Simulation summary

TaCrMn4 in F-43m by r2SCAN => ratio of absorption cross-section to particle volume for a small sphere suspended in water at wavelengths of 400 to 700 nm 11 μm²/μm³, ratio of absorption cross-section to particle volume for a small sphere suspended in water at wavelengths of 700 to 1350 nm 3.4 μm²/μm³
WTe3SeBr in P-1 by r2SCAN+rVV10 => electron occupation of the 4p subshell per selenium atom 4.3, DOS-weighted average of E − E_VBM over occupied Se 4p states -3.11 eV, electron occupation of the 4p subshell per bromine atom 5.5, DOS-weighted average of E − E_VBM over occupied Br 4p states -2.42 eV